Task: estimate the TASK result for a single O vacancy near where noncrystalline Al2O3 meets the (001) face of SnO (z = 2.6 Å into a-Al2O3 (z = 0 at interface 2), bonding neighbors: 3 Al) (remark: one site in one model; a metastable level in HSE06; a lower structure may be missing; the same calculation in HSE06 missed its lab check).
Answer: transition level above valence band of SnO (+2/+1) 0.12 eV